r2SCAN+U, quasi-harmonic to first order gives Mn2SiO4 (space group Pnma) a mean linear thermal expansivity α (r2SCAN+U, T = 300 K) of 8.6 ppm/°C, a r²SCAN+U average coefficient of linear thermal expansion between 300 and 1000 K of 10.0 ppm/°C, a Grüneisen γ (r²SCAN+U, 300 K) of 1.24 and an αK_T at 300 K from r²SCAN+U of 3.20 MPa/K. When it is measured, the Grüneisen parameter is 1.059 (olivine, 298 K, Hill average of single-crystal constants).

r2SCAN+U, quasi-harmonic to first order gives double perovskite MoNiBa2O6 (space group Fm-3m, No. 225) a mean linear thermal expansivity α (r2SCAN+U, T = 300 K) of 10.7 ppm/°C, a r²SCAN+U average coefficient of linear thermal expansion between 300 and 1000 K of 11.9 ppm/°C, a Grüneisen γ (r²SCAN+U, 300 K) of 1.77 and an αK_T at 300 K from r²SCAN+U of 4.49 MPa/K.